Relaxed structures from a DFT study of the reaction SiH2(NHtBu)2 → SiH2(NHtBu)* + NHtBu* (dissociative adsorption) on bare α-Al2O3(0001)

They can include metastable forms, forms that only their symmetry keeps from distorting, and reference structures, such as a clean host or a free molecule. Many lattices were held, and may come from another functional. Learned potentials proposed many of the starting structures, and made any amorphous part.

A slab (56 Al, 8 C, 22 H, 2 N, 84 O and 1 Si atoms), relaxed in r2SCAN+rVV10 with the first 35 atoms held:
173
Lattice="12.5758 0 0 -6.2879 10.891 0 0 0 27.5" pbc="T T F"
Al 0.001 0 6
Al 8.085 1.556 6
Al 3.594 3.112 6
Al -0.897 4.668 6
Al 7.187 6.224 6
Al 2.696 7.78 6
Al -1.796 9.335 6
O 11.002 0.59 6.137
O 1.299 1.069 6.137
O 3.871 1.453 6.137
O 6.511 2.146 6.137
O 9.383 2.625 6.137
O -0.621 3.009 6.137
O 2.019 3.702 6.137
O 4.892 4.181 6.137
O 7.464 4.565 6.137
O -2.472 5.258 6.137
O 0.401 5.737 6.137
O 2.972 6.121 6.137
O 5.612 6.814 6.137
O -4.091 7.293 6.137
O -1.519 7.677 6.137
O 1.121 8.369 6.137
O 3.994 8.848 6.137
O 6.565 9.233 6.137
O -3.37 9.925 6.137
O -0.498 10.404 6.137
O 2.074 10.788 6.137
Al 5.39 1.038 7.002
Al 0.899 2.594 7.002
Al 8.984 4.149 7.002
Al 4.492 5.705 7.002
Al 0.001 7.261 7.002
Al -4.49 8.817 7.002
Al 3.594 10.373 7.002
Al 2.696 0.52 7.283
Al 10.782 2.072 7.281
Al 6.287 3.631 7.277
Al 1.798 5.186 7.284
Al -2.693 6.743 7.279
Al 5.389 8.3 7.284
Al 0.901 9.852 7.282
O 4.278 0.058 8.283
O 6.782 0.56 8.271
O 9.6 0.935 8.282
O -0.207 1.618 8.282
O 2.298 2.107 8.287
O 5.101 2.488 8.278
O 7.862 3.177 8.27
O 10.381 3.675 8.275
O 0.61 4.042 8.284
O 3.384 4.731 8.272
O 5.894 5.229 8.279
O 8.693 5.605 8.281
O -1.113 6.286 8.28
O 1.404 6.782 8.284
O 4.208 7.152 8.275
O 6.975 7.844 8.281
O -3.087 8.338 8.284
O -0.285 8.709 8.284
O 2.48 9.397 8.276
O 4.996 9.902 8.289
O -4.771 10.272 8.285
Al 0.009 0.003 9.178
Al 8.072 1.549 9.155
Al 3.592 3.114 9.168
Al -0.9 4.666 9.168
Al 7.18 6.229 9.179
Al 2.705 7.781 9.179
Al -1.792 9.332 9.182
Al 5.385 1.03 9.574
Al 0.909 2.592 9.613
Al 8.968 4.167 9.558
Al 4.493 5.704 9.574
Al 0.011 7.254 9.575
Al -4.484 8.816 9.579
Al 3.596 10.37 9.609
O 8.352 0.115 10.435
O 9.165 2.547 10.426
O 2.221 3.596 10.443
O 3.81 8.734 10.445
O 11.216 0.519 10.482
O 1.086 0.985 10.534
O 3.885 1.65 10.475
O 6.671 2.026 10.476
O -0.628 3.185 10.473
O 4.715 4.089 10.476
O 7.474 4.774 10.472
O -2.299 5.124 10.477
O 0.216 5.627 10.47
O 2.995 6.319 10.484
O 5.787 6.698 10.478
O 8.307 7.197 10.483
O -1.494 7.871 10.484
O 1.297 8.247 10.482
O 6.589 9.443 10.466
O -3.194 9.805 10.486
O -0.679 10.308 10.485
Al 10.69 2.088 11.339
Al 2.689 0.525 11.49
Al 6.292 3.625 11.472
Al 1.804 5.164 11.466
Al -2.679 6.721 11.475
Al 5.382 8.314 11.465
Al 0.933 9.849 11.479
Al 8.089 1.528 11.731
Al 3.586 3.104 11.735
Al -0.866 4.621 11.749
Al 7.192 6.217 11.758
Al 2.71 7.802 11.765
Al -1.782 9.33 11.761
Al -6.28 10.883 11.77
O 9.645 1.123 12.504
O 5.15 9.788 12.544
O 6.976 0.442 12.624
O 2.474 2.002 12.591
O 5.112 2.696 12.614
O 7.701 3.061 12.601
O -1.995 3.498 12.594
O 0.644 4.191 12.571
O 3.196 4.62 12.625
O 6.074 5.106 12.617
O 8.719 5.786 12.617
O -1.283 6.15 12.616
O 1.588 6.661 12.613
O 4.224 7.367 12.627
O 6.79 7.742 12.618
O -2.893 8.205 12.621
O -0.258 8.911 12.624
O 2.336 9.34 12.599
O -4.756 10.457 12.628
O -2.193 10.851 12.627
Al 5.395 1.035 12.693
Al 9.007 4.125 12.722
Al 4.494 5.702 12.692
Al 0.006 7.243 12.696
Al -4.472 8.795 12.712
O -0.313 1.407 13.074
Al 3.616 10.397 13.078
Al 1.039 2.663 13.234
H 7.935 0.856 14.744
H 3.065 1.211 14.744
Si -0.678 1.2 14.756
N 4.18 10.713 14.86
H 3.216 3.761 15.047
N 0.768 2.58 15.088
H 1.892 9.294 15.137
H 4.725 9.873 15.066
H 10.945 2.213 15.252
H 0.267 3.431 15.347
H 0.202 0.216 15.427
H 8.938 2.026 15.611
C 8.461 1.047 15.682
C 2.728 1.202 15.783
H 2.188 0.269 15.949
C 2.741 3.68 16.03
C 3.18 10.83 15.98
C 1.867 2.425 16.096
C 2.436 9.495 16.066
H 2.143 4.583 16.193
H 3.134 8.668 16.239
H 3.603 1.207 16.441
H 7.723 1.086 16.489
H 3.523 3.645 16.794
H 1.72 9.513 16.893
C 10.184 0.203 17.307
H 10.686 1.174 17.312
C 1.248 2.293 17.487
H 4.644 10.318 17.509
H 0.622 1.398 17.552
H 0.629 3.166 17.724
H 9.463 0.199 18.129
H 2.028 2.216 18.25

A slab (56 Al, 8 C, 22 H, 2 N, 84 O and 1 Si atoms), relaxed in r2SCAN+rVV10 with the first 35 atoms held:
173
Lattice="12.5758 0 0 -6.2879 10.891 0 0 0 27.5" pbc="T T F"
Al 0.001 0 6
Al 8.085 1.556 6
Al 3.594 3.112 6
Al -0.897 4.668 6
Al 7.187 6.224 6
Al 2.696 7.78 6
Al -1.796 9.335 6
O 11.002 0.59 6.137
O 1.299 1.069 6.137
O 3.871 1.453 6.137
O 6.511 2.146 6.137
O 9.383 2.625 6.137
O -0.621 3.009 6.137
O 2.019 3.702 6.137
O 4.892 4.181 6.137
O 7.464 4.565 6.137
O -2.472 5.258 6.137
O 0.401 5.737 6.137
O 2.972 6.121 6.137
O 5.612 6.814 6.137
O -4.091 7.293 6.137
O -1.519 7.677 6.137
O 1.121 8.369 6.137
O 3.994 8.848 6.137
O 6.565 9.233 6.137
O -3.37 9.925 6.137
O -0.498 10.404 6.137
O 2.074 10.788 6.137
Al 5.39 1.038 7.002
Al 0.899 2.594 7.002
Al 8.984 4.149 7.002
Al 4.492 5.705 7.002
Al 0.001 7.261 7.002
Al -4.49 8.817 7.002
Al 3.594 10.373 7.002
Al 2.696 0.52 7.283
Al 10.782 2.072 7.281
Al 6.287 3.631 7.278
Al 1.798 5.186 7.284
Al -2.693 6.743 7.28
Al 5.389 8.3 7.285
Al 0.901 9.852 7.282
O 4.278 0.058 8.282
O 6.782 0.56 8.27
O 9.6 0.935 8.282
O -0.207 1.619 8.282
O 2.298 2.107 8.287
O 5.1 2.488 8.278
O 7.862 3.177 8.27
O 10.381 3.675 8.274
O 0.61 4.042 8.284
O 3.384 4.731 8.272
O 5.894 5.229 8.279
O 8.693 5.605 8.28
O -1.113 6.285 8.28
O 1.404 6.782 8.284
O 4.208 7.152 8.275
O 6.975 7.844 8.281
O -3.087 8.339 8.284
O -0.285 8.709 8.283
O 2.48 9.397 8.275
O 4.996 9.902 8.289
O -4.771 10.273 8.285
Al 0.009 0.004 9.178
Al 8.072 1.55 9.155
Al 3.592 3.114 9.168
Al -0.9 4.666 9.168
Al 7.18 6.229 9.178
Al 2.705 7.781 9.178
Al -1.791 9.332 9.181
Al 5.385 1.031 9.574
Al 0.909 2.593 9.613
Al 8.968 4.167 9.558
Al 4.493 5.704 9.574
Al 0.011 7.254 9.576
Al -4.484 8.816 9.579
Al 3.596 10.37 9.609
O 8.352 0.115 10.436
O 9.165 2.547 10.426
O 2.221 3.596 10.443
O 3.811 8.734 10.445
O 11.216 0.519 10.482
O 1.086 0.985 10.535
O 3.885 1.65 10.475
O 6.671 2.026 10.476
O -0.628 3.185 10.472
O 4.715 4.089 10.476
O 7.474 4.774 10.471
O -2.299 5.125 10.476
O 0.216 5.627 10.469
O 2.995 6.319 10.483
O 5.787 6.699 10.477
O 8.307 7.197 10.483
O -1.495 7.871 10.483
O 1.298 8.248 10.481
O 6.59 9.443 10.465
O -3.194 9.805 10.486
O -0.679 10.308 10.485
Al 10.689 2.088 11.338
Al 2.689 0.526 11.491
Al 6.292 3.625 11.472
Al 1.804 5.164 11.466
Al -2.678 6.722 11.475
Al 5.383 8.315 11.464
Al 0.933 9.849 11.479
Al 8.088 1.528 11.732
Al 3.586 3.104 11.736
Al -0.865 4.621 11.749
Al 7.192 6.218 11.758
Al 2.71 7.802 11.765
Al -1.782 9.33 11.761
Al -6.28 10.884 11.771
O 9.645 1.123 12.505
O 5.15 9.788 12.544
O 6.975 0.442 12.622
O 2.474 2.003 12.593
O 5.112 2.697 12.614
O 7.702 3.061 12.601
O -1.995 3.499 12.593
O 0.645 4.191 12.571
O 3.196 4.621 12.624
O 6.074 5.106 12.616
O 8.72 5.787 12.616
O -1.282 6.15 12.616
O 1.589 6.661 12.613
O 4.225 7.368 12.626
O 6.79 7.743 12.618
O -2.892 8.205 12.622
O -0.257 8.911 12.622
O 2.336 9.34 12.599
O -4.756 10.457 12.63
O -2.193 10.851 12.627
Al 5.394 1.036 12.693
Al 9.007 4.126 12.719
Al 4.495 5.702 12.692
Al 0.007 7.244 12.701
Al -4.472 8.795 12.711
O -0.312 1.408 13.075
Al 3.617 10.397 13.078
Al 1.039 2.663 13.236
H 7.915 0.811 14.753
Si -0.679 1.201 14.757
H 3.055 1.201 14.763
N 4.183 10.708 14.859
N 0.764 2.582 15.091
H 3.222 3.751 15.051
H 1.928 9.257 15.141
H 4.732 9.869 15.06
H 10.94 2.211 15.253
H 0.261 3.432 15.347
H 0.201 0.217 15.426
H 8.925 2.002 15.582
C 8.454 1.023 15.68
C 2.717 1.202 15.802
H 2.176 0.271 15.978
C 2.74 3.68 16.031
C 3.185 10.818 15.982
C 1.86 2.431 16.103
C 2.456 9.475 16.074
H 2.146 4.589 16.182
H 3.162 8.66 16.268
H 7.727 1.073 16.497
H 3.593 1.212 16.459
H 3.517 3.648 16.801
H 1.729 9.494 16.891
C 10.19 0.204 17.305
H 10.679 1.183 17.305
C 1.235 2.312 17.493
H 4.659 10.331 17.507
H 0.598 1.425 17.56
H 0.627 3.193 17.725
H 9.472 0.194 18.13
H 2.012 2.228 18.258

A slab (56 Al, 8 C, 22 H, 2 N, 84 O and 1 Si atoms), relaxed in r2SCAN+rVV10 with the first 35 atoms held:
173
Lattice="12.5758 0 0 -6.2879 10.891 0 0 0 27.5" pbc="T T F"
Al 0.001 0 6
Al 8.085 1.556 6
Al 3.594 3.112 6
Al -0.897 4.668 6
Al 7.187 6.224 6
Al 2.696 7.78 6
Al -1.796 9.335 6
O 11.002 0.59 6.137
O 1.299 1.069 6.137
O 3.871 1.453 6.137
O 6.511 2.146 6.137
O 9.383 2.625 6.137
O -0.621 3.009 6.137
O 2.019 3.702 6.137
O 4.892 4.181 6.137
O 7.464 4.565 6.137
O -2.472 5.258 6.137
O 0.401 5.737 6.137
O 2.972 6.121 6.137
O 5.612 6.814 6.137
O -4.091 7.293 6.137
O -1.519 7.677 6.137
O 1.121 8.369 6.137
O 3.994 8.848 6.137
O 6.565 9.233 6.137
O -3.37 9.925 6.137
O -0.498 10.404 6.137
O 2.074 10.788 6.137
Al 5.39 1.038 7.002
Al 0.899 2.594 7.002
Al 8.984 4.149 7.002
Al 4.492 5.705 7.002
Al 0.001 7.261 7.002
Al -4.49 8.817 7.002
Al 3.594 10.373 7.002
Al 2.697 0.519 7.282
Al 10.783 2.074 7.272
Al 6.286 3.634 7.277
Al 1.8 5.186 7.284
Al -2.695 6.744 7.283
Al 5.389 8.297 7.286
Al 0.899 9.85 7.281
O 4.277 0.053 8.285
O 6.785 0.55 8.27
O 9.594 0.929 8.274
O -0.21 1.616 8.277
O 2.301 2.111 8.283
O 5.1 2.485 8.272
O 7.86 3.183 8.26
O 10.381 3.678 8.271
O 0.616 4.05 8.272
O 3.383 4.736 8.27
O 5.889 5.234 8.274
O 8.695 5.609 8.285
O -1.112 6.293 8.281
O 1.402 6.788 8.292
O 4.205 7.156 8.279
O 6.976 7.844 8.289
O -3.088 8.336 8.291
O -0.285 8.709 8.291
O 2.478 9.396 8.288
O 4.995 9.894 8.285
O -4.768 10.266 8.283
Al 8.065 1.557 9.125
Al 3.6 3.122 9.172
Al -0.895 4.68 9.152
Al 7.17 6.226 9.186
Al 2.706 7.772 9.193
Al -1.794 9.327 9.189
Al -6.27 10.882 9.17
Al 5.373 1.026 9.576
Al 0.938 2.597 9.6
Al 8.961 4.189 9.579
Al 4.488 5.711 9.584
Al 0.014 7.264 9.592
Al -4.487 8.806 9.591
Al 3.585 10.347 9.594
O 11.191 0.494 10.445
O 6.673 2.025 10.438
O 9.167 2.528 10.382
O -0.611 3.224 10.41
O 2.221 3.607 10.438
O 7.452 4.789 10.449
O 8.385 0.128 10.483
O 1.072 0.978 10.501
O 3.873 1.651 10.466
O 4.709 4.089 10.464
O -2.279 5.115 10.488
O 0.223 5.638 10.484
O 2.989 6.329 10.494
O 5.782 6.705 10.486
O 8.312 7.184 10.504
O -1.496 7.866 10.503
O 1.305 8.268 10.505
O 3.81 8.739 10.466
O 6.584 9.447 10.479
O -3.204 9.802 10.499
O -0.677 10.306 10.491
Al 10.75 2.104 11.107
Al 6.275 3.639 11.442
Al 2.674 0.542 11.495
Al 1.797 5.155 11.499
Al -2.69 6.691 11.51
Al 5.39 8.319 11.479
Al 0.93 9.86 11.503
Al 8.059 1.569 11.681
Al 3.558 3.1 11.744
Al -0.848 4.631 11.739
Al -0.01 0.05 11.779
Al 7.205 6.201 11.776
Al 2.711 7.812 11.785
Al -1.789 9.321 11.768
O 7.676 3.08 12.519
O 10.524 3.455 12.539
O 6.988 0.47 12.619
O 9.682 1.224 12.563
O 2.429 2.006 12.573
O 5.104 2.692 12.59
O 0.626 4.157 12.591
O 3.196 4.629 12.62
O 6.065 5.106 12.624
O -1.286 6.131 12.645
O 1.584 6.673 12.631
O 4.226 7.38 12.647
O 6.797 7.745 12.622
O -2.91 8.2 12.635
O -0.258 8.912 12.639
O 5.148 9.822 12.574
O -4.79 10.492 12.643
O -2.195 10.85 12.621
Al 5.391 1.037 12.728
Al 4.49 5.71 12.733
O 8.721 5.717 12.651
Al -0.003 7.239 12.739
Al -4.483 8.827 12.715
O 2.356 9.369 12.653
O -0.467 1.601 12.81
Al 8.928 4.074 13.093
Al 3.642 10.394 13.16
Al 1.038 2.642 13.393
Si 10.698 2.118 13.776
H 9.306 3.025 14.439
H 3.115 0.742 14.676
N 10.463 0.488 14.764
H -1.138 2.906 14.774
H 3.85 3.224 14.774
H 11.424 0.228 15.008
H 1.56 10.613 15.028
H 7.957 1.476 15.244
N 1.199 2.525 15.203
C 8.181 0.513 15.71
C 2.903 0.853 15.741
H 0.558 3.113 15.72
C 3.494 3.282 15.806
H 3.356 9.098 15.894
H 2.15 0.103 16.008
C 9.666 0.379 16.037
C 2.373 2.256 16.043
H 3.113 4.295 15.976
H 3.815 0.644 16.313
H 4.346 3.115 16.475
H 7.596 0.433 16.629
C 3.649 9.878 16.606
H 9.862 2.45 16.671
H 4.712 9.75 16.839
C 10.111 1.449 17.029
H 11.193 1.405 17.187
C 1.95 2.32 17.512
H 3.081 9.725 17.527
H 1.16 1.589 17.711
H 1.568 3.317 17.762
H 9.615 1.299 17.991
H 2.792 2.107 18.178

A slab (56 Al, 8 C, 22 H, 2 N, 84 O and 1 Si atoms), relaxed in r2SCAN+rVV10 with the first 35 atoms held:
173
Lattice="12.5758 0 0 -6.2879 10.891 0 0 0 27.5" pbc="T T F"
Al 0.001 0 6
Al 8.085 1.556 6
Al 3.594 3.112 6
Al -0.897 4.668 6
Al 7.187 6.224 6
Al 2.696 7.78 6
Al -1.796 9.335 6
O 11.002 0.59 6.137
O 1.299 1.069 6.137
O 3.871 1.453 6.137
O 6.511 2.146 6.137
O 9.383 2.625 6.137
O -0.621 3.009 6.137
O 2.019 3.702 6.137
O 4.892 4.181 6.137
O 7.464 4.565 6.137
O -2.472 5.258 6.137
O 0.401 5.737 6.137
O 2.972 6.121 6.137
O 5.612 6.814 6.137
O -4.091 7.293 6.137
O -1.519 7.677 6.137
O 1.121 8.369 6.137
O 3.994 8.848 6.137
O 6.565 9.233 6.137
O -3.37 9.925 6.137
O -0.498 10.404 6.137
O 2.074 10.789 6.137
Al 5.391 1.038 7.002
Al 0.899 2.594 7.002
Al 8.984 4.149 7.002
Al 4.492 5.705 7.002
Al 0.001 7.261 7.002
Al -4.491 8.817 7.002
Al 3.594 10.373 7.002
Al 2.695 0.518 7.282
Al 10.778 2.075 7.279
Al 6.291 3.631 7.281
Al 1.799 5.189 7.281
Al -2.696 6.74 7.284
Al 5.389 8.299 7.286
Al 0.902 9.854 7.282
O 4.272 0.059 8.284
O 6.785 0.561 8.271
O 9.599 0.927 8.266
O -0.207 1.621 8.274
O 2.303 2.117 8.284
O 5.098 2.488 8.278
O 7.867 3.177 8.271
O 10.389 3.674 8.272
O 0.615 4.05 8.277
O 3.376 4.729 8.284
O 5.887 5.229 8.28
O 8.694 5.605 8.283
O -1.106 6.294 8.273
O 1.406 6.789 8.284
O 4.207 7.152 8.278
O 6.973 7.838 8.295
O -3.092 8.338 8.29
O -0.287 8.715 8.286
O 2.479 9.394 8.281
O 4.998 9.891 8.282
O -4.78 10.268 8.289
Al 12.568 0.004 9.177
Al 8.092 1.554 9.151
Al 3.598 3.114 9.182
Al -0.901 4.675 9.161
Al 7.18 6.211 9.193
Al 2.706 7.781 9.183
Al -1.798 9.334 9.186
Al 5.392 1.036 9.564
Al 0.904 2.595 9.556
Al 8.983 4.153 9.603
Al 4.494 5.708 9.575
Al 0.005 7.269 9.569
Al -4.499 8.806 9.579
Al 3.592 10.369 9.606
O 8.36 0.114 10.446
O 9.197 2.512 10.426
O -2.276 5.158 10.441
O 11.187 0.487 10.454
O 1.108 0.993 10.493
O 3.891 1.652 10.485
O 6.671 2.035 10.462
O -0.587 3.214 10.464
O 2.185 3.581 10.486
O 4.703 4.093 10.482
O 7.462 4.784 10.46
O 0.227 5.661 10.476
O 2.996 6.328 10.488
O 5.774 6.693 10.501
O 8.301 7.195 10.515
O -1.498 7.881 10.492
O 1.291 8.259 10.494
O 3.808 8.738 10.462
O 6.576 9.436 10.497
O -3.214 9.796 10.495
O -0.693 10.319 10.484
Al 10.757 2.08 11.436
Al 2.683 0.513 11.486
Al 6.31 3.634 11.474
Al 1.805 5.204 11.481
Al -2.701 6.697 11.499
Al 5.375 8.31 11.493
Al 0.927 9.869 11.477
Al 8.091 1.564 11.704
Al -0.906 4.674 11.725
Al 12.532 0.001 11.762
Al 3.6 3.114 11.764
Al 7.213 6.188 11.792
Al 2.713 7.827 11.774
Al -1.796 9.318 11.767
O -2.022 3.567 12.535
O 6.965 0.455 12.585
Al 5.376 1.03 12.617
O 9.589 1.174 12.61
O -0.424 1.536 12.625
O 2.474 2 12.612
Al 0.895 2.599 12.575
O 5.12 2.697 12.615
O 7.695 3.08 12.573
O 0.615 4.267 12.606
O 3.191 4.638 12.617
O 6.069 5.102 12.639
O -1.287 6.191 12.61
O 1.598 6.69 12.623
Al 0.013 7.269 12.63
O 4.219 7.377 12.642
O 6.783 7.735 12.638
O -2.917 8.199 12.632
O -0.265 8.934 12.625
O 2.327 9.354 12.624
O 5.112 9.811 12.626
O -4.797 10.478 12.624
O -2.213 10.842 12.622
Al 4.494 5.71 12.656
O 8.724 5.709 12.659
Al -4.492 8.815 12.652
Al 9.002 4.048 13.097
Al 3.578 10.436 13.113
H 10.456 2.964 14.524
H 7.474 1.423 14.585
H 12.275 0.09 14.741
H -2.552 5.815 14.664
H 4.91 8.684 14.689
N 9.532 3.131 14.946
N 3.281 10.836 15.077
H -1.092 4.972 15.188
H 2.477 10.206 15.214
Si 8.732 1.563 15.304
H 7.766 5.07 15.524
C -2.079 5.315 15.514
C 4.567 8.843 15.715
C 11.926 0.218 15.767
H 3.64 8.277 15.862
H 11.777 1.287 15.951
C 4.361 10.324 16.031
C 9.665 4.16 16.064
H -1.942 6.064 16.299
C 8.258 4.643 16.405
H 5.322 8.431 16.39
H -6.151 10.766 16.445
H 8.434 1.61 16.752
H 7.633 3.833 16.791
H -1.215 3.217 17.04
H 8.309 5.42 17.171
C 10.37 3.601 17.298
C 3.927 10.473 17.486
H 2.955 10.001 17.662
H 10.153 0.626 17.797
H 9.799 2.812 17.788
H -2.065 4.406 18.024
H 4.66 9.978 18.128

A slab (56 Al, 8 C, 22 H, 2 N, 84 O and 1 Si atoms), relaxed in r2SCAN+rVV10 with the first 35 atoms held:
173
Lattice="12.5758 0 0 -6.2879 10.891 0 0 0 27.5" pbc="T T F"
Al 0.001 0 6
Al 8.085 1.556 6
Al 3.594 3.112 6
Al -0.897 4.668 6
Al 7.187 6.224 6
Al 2.696 7.78 6
Al -1.796 9.335 6
O 11.002 0.59 6.137
O 1.299 1.069 6.137
O 3.871 1.453 6.137
O 6.511 2.146 6.137
O 9.383 2.625 6.137
O -0.621 3.009 6.137
O 2.019 3.702 6.137
O 4.892 4.181 6.137
O 7.464 4.565 6.137
O -2.472 5.258 6.137
O 0.401 5.737 6.137
O 2.972 6.121 6.137
O 5.612 6.814 6.137
O -4.091 7.293 6.137
O -1.519 7.677 6.137
O 1.121 8.369 6.137
O 3.994 8.848 6.137
O 6.565 9.233 6.137
O -3.37 9.925 6.137
O -0.498 10.404 6.137
O 2.074 10.788 6.137
Al 5.39 1.038 7.002
Al 0.899 2.594 7.002
Al 8.984 4.149 7.002
Al 4.492 5.705 7.002
Al 0.001 7.261 7.002
Al -4.49 8.817 7.002
Al 3.594 10.373 7.002
Al 2.695 0.522 7.281
Al 10.78 2.073 7.281
Al 6.287 3.63 7.281
Al 1.798 5.185 7.285
Al -2.692 6.741 7.283
Al 5.389 8.299 7.279
Al 0.902 9.854 7.285
O 4.274 0.059 8.291
O 6.781 0.563 8.278
O 9.59 0.935 8.275
O -0.211 1.625 8.266
O 2.302 2.116 8.28
O 5.096 2.49 8.286
O 7.865 3.174 8.28
O 10.379 3.678 8.274
O 0.615 4.051 8.279
O 3.383 4.732 8.277
O 5.895 5.224 8.282
O 8.694 5.604 8.284
O -1.109 6.288 8.286
O 1.406 6.788 8.293
O 4.208 7.149 8.277
O 6.976 7.837 8.278
O -3.084 8.34 8.287
O -0.282 8.714 8.29
O 2.478 9.396 8.281
O 4.997 9.891 8.271
O -4.774 10.263 8.271
Al 0 0.008 9.151
Al 8.079 1.55 9.173
Al 3.585 3.118 9.181
Al -0.896 4.662 9.175
Al 7.184 6.222 9.182
Al 2.71 7.781 9.186
Al -1.789 9.332 9.19
Al 5.381 1.037 9.575
Al 0.901 2.594 9.606
Al 8.984 4.151 9.562
Al 4.487 5.702 9.568
Al 0.016 7.262 9.581
Al -4.488 8.818 9.555
Al 3.59 10.372 9.603
O 11.193 0.488 10.426
O -0.622 3.223 10.45
O 3.805 8.734 10.447
O 8.353 0.116 10.455
O 1.11 0.959 10.451
O 3.875 1.656 10.493
O 6.663 2.027 10.487
O 9.189 2.543 10.469
O 2.207 3.595 10.46
O 4.703 4.099 10.492
O 7.488 4.769 10.486
O -2.305 5.144 10.478
O 0.223 5.646 10.493
O 2.996 6.317 10.497
O 5.784 6.689 10.475
O 8.302 7.217 10.491
O -1.487 7.885 10.489
O 1.3 8.261 10.511
O 6.595 9.425 10.462
O -3.213 9.799 10.501
O -0.687 10.323 10.501
Al 10.784 2.059 11.438
Al 2.662 0.537 11.487
Al 6.274 3.621 11.484
Al 1.793 5.165 11.5
Al -2.678 6.737 11.485
Al 5.379 8.308 11.454
Al 0.944 9.869 11.511
Al 12.563 0.01 11.706
Al 8.095 1.54 11.75
Al 3.543 3.098 11.765
Al -0.871 4.64 11.754
Al 7.184 6.224 11.768
Al 2.714 7.818 11.778
Al -1.78 9.345 11.775
Al -4.481 8.813 12.547
O 5.16 9.779 12.535
O 6.971 0.452 12.638
O 9.613 1.131 12.573
O -0.429 1.504 12.614
O 2.406 2.007 12.622
O 5.081 2.7 12.626
O 7.675 3.066 12.61
O -2.021 3.551 12.588
Al 8.973 4.146 12.604
O 0.625 4.199 12.63
O 3.18 4.623 12.64
O 6.07 5.107 12.616
Al 4.486 5.694 12.613
O 8.712 5.813 12.615
O -1.283 6.173 12.618
O 1.595 6.679 12.635
O 4.23 7.362 12.612
O 6.78 7.752 12.61
O -2.896 8.223 12.619
O -0.252 8.93 12.635
O -4.795 10.477 12.616
O -2.216 10.866 12.634
Al 5.386 1.04 12.655
Al 0.009 7.26 12.672
O 2.374 9.362 12.656
Al 0.848 2.556 13.116
Al 3.673 10.431 13.096
H 10.366 2.551 14.591
H 5.466 10.342 14.566
H 2.363 0.589 14.7
H 2.993 3.055 14.7
H 3.237 8.447 14.716
N 4.634 10.814 14.942
N 0.369 2.402 15.072
H 0.134 3.391 15.237
H 4.923 8.169 15.152
Si 11.278 1.656 15.286
C 3.961 8.529 15.531
H 2.033 10.481 15.524
C 2.031 0.698 15.735
C 2.62 3.136 15.724
H 2.248 4.156 15.873
H -5.039 10.848 15.931
C 1.532 2.107 16.022
C 4.07 9.953 16.069
H 3.63 7.863 16.333
H 2.87 0.469 16.398
H 3.463 2.982 16.402
C 2.684 10.494 16.407
H 11.04 1.793 16.74
H 9.015 0.626 16.791
H 5.975 9.568 17.039
H 2.221 9.867 17.174
C 4.977 9.935 17.297
C 1.105 2.246 17.481
H 0.635 3.217 17.668
H 11.356 0.024 17.766
H 0.412 1.462 17.788
H 4.559 9.25 18.041
H 1.992 2.174 18.116
